Simulation summary

When zirconium carbide (ZrC) (Fm-3m) (stretched along [100], otherwise unconstrained) is calculated with r²SCAN, the volume change (at 1% tensile strain) is 0.6 %, the volume change (at 2.5% tensile strain) is 1.6 %, the volume change (at 5% tensile strain) is 3.2 % and the volume change (at 7.5% tensile strain) is 4.9 %.
When the Sb–Au complex (Sb_Si–Au_Si) in c-silicon (most favourable atomic arrangement for each defect charge) is calculated with HSE (remark: the spin is unsure), the change in formation energy at a hydrostatic volume change of -1.5% (charge +1, Fermi level at the valence band top) is 138 meV, the change in formation energy at a hydrostatic volume change of +1.5% (charge +1, Fermi level at the valence band top) is -135 meV, the change in formation energy at -2% biaxial strain in the (001) plane in the most favourable orientation (charge +1, Fermi level at the valence band top) is 82 meV, the change in formation energy at +2% biaxial strain in the (001) plane in the most favourable orientation (charge +1, Fermi level at the valence band top) is -249 meV, the change in formation energy at -1% strain under uniaxial stress along [110] in the most favourable orientation (charge +1, Fermi level at the valence band top) is 24 meV and the change in formation energy at +1% strain under uniaxial stress along [110] in the most favourable orientation (charge +1, Fermi level at the valence band top) is -78 meV.
We ran RPBE on r2SCAN+rVV10 geometries on tetragonal (P4mm) BaTiO3(001) sandwiched between short-circuited Pt(001) electrodes (BaO-terminated, 17 cation planes thick, fcc Pt electrodes lattice-matched to the film, sharp monodomain model, top interface's terminal cations fully replaced by Sr, P pointing up, toward the top interface) (remark: the same calculation in HSE06 missed its lab check) and found that its electron barrier (interface that the polarization points away from) is 0.58 eV, its electron barrier (interface that the polarization points toward) is 0.46 eV, its hole barrier (interface that the polarization points away from) is 1.32 eV and its hole barrier (interface that the polarization points toward) is 1.44 eV.
When Mg migration by the vacancy mechanism in HfC (Fm-3m) (on Hf's site, paired with a vacancy of Hf) is calculated with optB86b-vdW on r2SCAN geometries (remark: not checked against measurements; a lower path may be missing; activation energies built on it missed their lab check), the migration barrier (in all three dimensions) is 4.89 eV and the top of the highest hop in which the guest moves (above the lowest guest-vacancy pair) is 2.37 eV.
We ran RPBE//rev-vdW-DF2 on the reaction CH3CHNHCH3* → CH3CNHCH3* + H* on Co/Si-terminated CoSi2(110) (remark: not checked against measurements) and found that its reaction energy (each species adsorbed separately) is 0.59 eV.
We ran rev-vdW-DF2 on the reaction Rh(C2H4)2(Cp)* + O* → Rh(C2H4)2* + cyclo[CH(O)CHCHCHCH]* on Rh(100) (remark: the saddle is only one stage's, and another may be higher; DFT didn't follow the whole path) and found that its Rh-C distance in the transition state (breaking bond) is 2.16 Å, its C-O distance in the transition state (forming bond) is 1.94 Å, its magnitude of the transition state's imaginary frequency (rigid slab) is 448 cm-1, its net Bader charge on the adsorbate in the transition state is -0.95 e and its zero-point correction to the forward barrier is -0.06 eV.
When an O atom (bonded to 1 In, 1 Ga and 1 Zn; 2.79 Å from the defect) at an O vacancy holding one H (charge -1; as H on metal; the missing O was bonded to 2 In, 1 Ga and 1 Zn; nearest metals In at 1.8 Å, Zn at 1.9 Å, Ga at 2.3 Å, In at 2.6 Å and Zn at 3.0 Å) in amorphous InGaZnO4 is calculated with LAK on r2SCAN geometries (remark: such values missed their lab check; a learned potential made the glass; it may ionize in a larger cell; metals trap two of the electrons, and in HSE06 such forms are almost never as stable as charge +1), the quadrupole coupling C_Q of ¹⁷O is 4.74 MHz.
We ran PBE0-D3(BJ)/SMD//B3LYP-D4 with 12 explicit outer waters on the aqueous equilibrium [Ge(C3H2O4)2(H2O)2] ⇌ [Ge(C3H2O4)2(OH)(H2O)]⁻ + H⁺ (ligand, in any protonation state: malonate) (remark: the same calculation in ωB97M-V/SMD missed its lab check; the method's mean absolute error on like measurements is 2.2 log units) and found that its pKa at 25 °C is -0.3.
We ran HSE06 ΔSCF on r2SCAN+rVV10 geometries on a C atom (bonded to 2 H, O and C) of intact adsorbed BuOH on hydroxylated (001) surface of anatase TiO2 with 4.7 terminal OH groups per nm² (adsorption density 0.78 nm⁻²) (remark: the real surface's full reconstruction is left out) and found that its core-level C 1s binding energy (from the vacuum level of the adsorbate-free surface, calibrated to one measured line) is 292.19 eV.
We ran r2SCAN-D4//ωB97X-D3(BJ) on the gas-phase dissociative ionization e⁻ + Mg(EtCp)(OH) → Mg(OH) + EtCp⁺ + 2 e⁻ (remark: not checked against measurements; a ground state's spin is unsure) and found that its thermochemical threshold energy at 0 K is 11.02 eV.
We ran r²SCAN on a Zn atom (bonded to 4 O at 1.90 to 2.06 Å) in amorphous In-Ga-Zn oxide (In:Ga:Zn = 1:4:1) (defect-free, quenched sample 4) (remark: such values missed their lab check; a learned potential made the glass) and found that its quadrupole coupling C_Q of ⁶⁷Zn is 21.8 MHz and its field-gradient asymmetry η is 0.26.
When CH3CH2I* → CH2CH2I* + H* on Ir(111) precovered with 7.8 Cl/nm² (1.03 nm² surface supercell) is calculated with optB88-vdW//rev-vdW-DF2 (remark: the same calculation in rev-vdW-DF2 missed its lab check on clean surfaces' barriers; the barrier may be too high, as the path starts above the reactants' lowest state; the layer rearranges into a higher form than its reference, and a lower one may exist; the search may have missed a lower arrangement of the layer), the activation barrier from the adsorbed reactant is 1.29 eV, the reverse activation barrier from the separately adsorbed products is 0.26 eV, the energy of the transition state relative to the gas-phase reactant is 0.76 eV and the energy of the transition state less that on the clean surface, both relative to the gas is 1.65 eV.
When an In atom (bonded to 5 O; 3.03 Å from the defect) at an O vacancy (charge +2; the missing O was bonded to 1 In and 2 Zn; nearest metals Zn at 1.9 Å, Zn at 2.2 Å, Zn at 2.6 Å, In at 3.0 Å and In at 3.4 Å) in amorphous In-Ga-Zn oxide (In:Ga:Zn = 1:1:4) is calculated with HSE06 on r2SCAN geometries (remark: such values missed their lab check, which had only other elements; a learned potential made the glass), the quadrupole coupling C_Q of ¹¹⁵In is 217 MHz.
We ran RPBE//r2SCAN+rVV10 on the reaction Sc(CO)2* + 3 F* → Sc vacancy + ScF3(CO)2(g) at a top Sc atom (originally bonded to 6 F) on ScF3(100) at its sixfold site (1.62 nm² cell) (remark: not checked against measurements; a state may be metastable; includes a rearrangement of the surface; the vacancy's form may be peculiar to r2SCAN+rVV10) and found that its desorption energy of the etch product is 1.31 eV.
We ran r2SCAN-D4//ωB97X-D3(BJ) on the reactant complex of the gas-phase oxidative addition Ir(hfac)(CO) + SiH2Cl2 → IrH(SiHCl2)(hfac)(CO) (singlet; hfac: hexafluoroacetylacetonate) (remark: not checked against measurements) and found that its enthalpy at 298 K relative to the separated reactants is -134.0 kJ/mol.
We ran PBEsol at r2SCAN's lattice on N on Te's site next to a vacancy of Te in ZnTe (F-43m) (charge +1, Cs symmetry, local vibrational mode: the 2nd highest of 6 found about its light atoms) (remark: the structure may be metastable in r2SCAN; further local modes may be missing) and found that its harmonic wavenumber (64-site cell, one k-point) is 504 cm-1.